Computed values

compound, symmetry, case, theory, result
NbW3, P42/mmc, "titanium-for-niobium substitution, 1-in-8 replacement", r²SCAN+rVV10, DOS within ~0.4 eV of EF 0.646 states/eV per atom
Ag3CuLa4, P4/mmm, -, HSE03, DOS within ~0.2 eV of EF 0.882 states/eV per atom
TlAlPo2, I4/mcm, "(101) surface, 10.7 Å film", DFT (LDA), surface energy γ 0.50 J m⁻²
Ag2Au, Fddd, "zinc-for-silver substitution (next to 8 Ag and 4 Au), 1-in-16 replacement", DFT (PBEsol), DOS within ~0.4 eV of EF 0.281 states/eV per atom
Ca6OSn2(10-11) surface, P-3m1, t_film = 12.3 Å, DFT (r2SCAN), mean distance to the closest neighbouring atom 2.616 Å; film thickness measured between the outermost atomic centers 11.36 Å; separation of the closest pair of atoms 2.235 Å
La2PbTiO6, R3, "Cu substituting for Pb, 1 in 4", hybrid DFT (HSE06), theoretical maximum gap around the Fermi energy 2.339 eV; theoretical energy gap between occupied and unoccupied states 1.172 eV; net spin magnetic moment per cell 1 μB; largest atomic spin magnetic moment 0.684 μB
Br6InNaSr2, R3, "neutral missing bromine atom (site 2 of 2), supercell of 30 atoms", DD-RSH-CAM, theoretical maximum gap around the Fermi energy 2.665 eV; theoretical energy gap between occupied and unoccupied states 2.209 eV; net spin magnetic moment per cell 1 μB; largest atomic spin magnetic moment 0.185 μB
Ba2Cu3S6V, C2/c, "antimony-for-sulfur substitution (4-fold site), 1-in-12 replacement", hybrid DFT (HSE06), theoretical maximum gap around the Fermi energy 0.874 eV; theoretical energy gap between occupied and unoccupied states 0.000 eV